{"formula": "Si(100)-(2×1) with one F on each dimer atom and adsorbed AlCl₃", "case": "coverage 0.85 per nm², reacted: split into AlFCl2 (with F from the surface, on F) and Cl (on Si), 1 Al-Cl bond opened", "xc": "rev-vdW-DF2//r2SCAN+rVV10", "remark": "not checked against measurements; counts from the monomer, though the vapour can be largely dimers; other products may be lower", "reactive adsorption energy E_ads vs. gas-phase adsorbate (more negative = stronger binding) [eV]": -1.09}